Compound & Symmetry & Functional & D(E$_F$) [per eV per atom] \\
\hline
Ba$_2$TiSeS$_3$ & Immm & r2SCAN+rVV10 & 0.034 \\
Cs$_2$RbAg$_2$F$_7$ & I4/mmm & DFT-r2SCAN & 0.21 \\
SrIr2Zn2 & I4/mmm & DFT-r2SCAN & 0.22 \\
CoPdCu & P4/nmm & DFT-r2SCAN & 0.68 \\
Sc2HgTl & Fm-3m & DFT-r2SCAN & 0.53 \\
YHfNi & P4/nmm & DFT-r2SCAN & 0.97 \\
Cu$_3$ZnCo$_4$O$_{12}$ & Im-3 & r2SCAN+U & 0.33 \\
Ti$_4$CrC$_5$ & R-3m & DFT-r2SCAN & 0.28 \\
Ga4Pd2RhSr & R-3m & DFT-r2SCAN & 0.41 \\
Y$_2$Cu & C2/m & DFT-r2SCAN & 0.81 \\
La$_4$Ir$_2$S & C2/m & DFT-r2SCAN & 0.59 \\
NiRhPtSn & F-43m & DFT-r2SCAN & 0.80 \\
Sc$_3$TaMn$_8$ & P1 & DFT-r2SCAN & 0.76 \\
RhBiSb & P21/c & DFT-r2SCAN & 0.30 \\
La$_2$Ag$_{15}$In$_2$ & R-3m & DFT-r2SCAN & 0.52 \\
Ti2Co2Ir2ZnIn & P-4m2 & DFT-r2SCAN & 0.30 \\
Ba3CaAl8 & R3m & DFT-r2SCAN & 0.50 \\
Hf$_2$RuSi$_2$ & C2/m & DFT-r2SCAN & 0.35 \\
La2Rh3CuGe4 & P-4m2 & DFT-r2SCAN & 0.63 \\
Ba$_2$YMgTe$_5$ & Cmc2$_1$ & r2SCAN+rVV10 & 0.61 \\
Ta$_3$Fe$_8$Al & P3m1 & DFT-r2SCAN & 0.58 \\
NbPt$_5$Al$_4$ & Pmmm & DFT-r2SCAN & 0.40 \\
Mg$_3$TiPd$_{12}$ & P4/mmm & DFT-r2SCAN & 0.91 \\
ordered Zr$_{0.2}$Ti$_{0.8}$Ru & P4/mmm & DFT-r2SCAN & 0.25 \\